{"formula": "CaAuAl2", "sg": "Cmcm", "case": "(001) surface, 7.0 Å film", "xc": "HSEsol", "remark": "doubtful: it includes the strain energy of another functional's geometry", "surface energy γ [J/m2]": 1.4}
{"formula": "Sr-Pd compound Sr2Pd", "sg": "Pnma, no. 62", "case": "(001) face, 9.6 Å film", "xc": "HSE06", "remark": "doubtful: it includes the strain energy of another functional's geometry", "surface energy γ [J/m2]": 0.3}
{"formula": "In3P2As", "sg": "C2", "case": "(100) surface, 12.6 Å film", "xc": "PET-OMAD-S (machine-learned potential)", "surface energy γ [J/m2]": 0.6}
{"formula": "L12 MnNi3(311)", "sg": "Pm-3m, no. 221", "case": "4.2 Å film", "xc": "vdW-DF", "remark": "doubtful: it includes the strain energy of another functional's geometry", "surface energy γ [J/m2]": 2.5}
{"formula": "Ba-Pd-In compound BaPdIn", "sg": "C2/m, no. 12", "case": "(010) face, 9.5 Å film", "xc": "r2SCAN+SOC", "remark": "doubtful: it includes the strain energy of another functional's geometry", "surface energy γ [J/m2]": 0.8}
{"formula": "W-Ni compound W4Ni3", "sg": "Cm, no. 8", "case": "(010) face, 6.6 Å film", "xc": "WC", "remark": "doubtful: it includes the strain energy of another functional's geometry", "surface energy γ [J/m2]": 3.2}
{"formula": "Pt-Ni-Ag-Al compound PtNiAgAl3", "sg": "P3m1, no. 156", "case": "(11-20) face, 5.8 Å film", "xc": "PBEsol", "surface energy γ [J/m2]": 1.5}
{"formula": "scheelite yttrium lithium fluoride(001)", "case": "5.3 Å film", "xc": "PBEsol", "surface energy γ [J/m2]": 0.7}